monoclinic Ca₂Pd₂Ag [C2/m], Cd at the Ag position (CdAg), 1 of 6 replaced; HSE06 hybrid DFT (remark: doubtful: it includes the strain energy of another functional's geometry); substitution energy E_sub -0.4 eV
BaMgO2 [Pnma], (010) surface, 5.2 Å film; DFT-LDA; E_vac − E_CBM 1.6 eV
AuHgS [C2/m]; GGA-PBEsol; enthalpy of formation -0.1 eV atom⁻¹
TiBi4 [C2/c], Zr substituting for Ti, 1 in 6; HSE06 hybrid DFT; density of electronic states g(E) within roughly 0.4 eV on either side of the Fermi level 0.535 states/eV per atom
tetragonal La₂Ni₃IrGe₄ [P4̄m2], Co at the Ni position (CoNi) (5-fold site), 1 of 12 replaced; GGA-PBEsol; density of electronic states g(E) within roughly 0.4 eV on either side of the Fermi level 0.589 states/eV per atom; spin polarization near the Fermi level 0.32 %
Na3MgHP2O8 [P-1], Ge substituting for P, 1 in 6; HSE06 hybrid DFT; substitution energy E_sub 5.9 eV
CaLa2HfO6 [R3]; HSE06 hybrid DFT; computed max. energy gap near EF 6.062 eV; computed occupied-unoccupied gap 6.062 eV
trigonal CrV₂MoN₄ [P3m1]; GGA-PBEsol; incompressibility 368 GPa
monoclinic Cu₂CdGeSeTe₃(010) [Cm], 4.3-Å-thick slab; HSE06 hybrid DFT; computed direct band gap 1.995 eV
FrLiMgTe2 [I-4m2], (100) surface, 13.9 Å film; BEEF-vdW; computed direct band gap 1.729 eV
hexagonal SrHfCu₄Al₂ [P6̄m2], neutral Sr self-interstitial (Srᵢ), calculated in a cell of 32 atoms; TM; density of electronic states g(E) within roughly 0.4 eV on either side of the Fermi level 0.443 states/eV per atom
α-WO₃ [P4/ncc], Pd at the W position (PdW), 1 of 8 replaced; r2SCAN meta-GGA; cell spin magnetic moment 2 μB; largest atomic spin magnetic moment 0.872 μB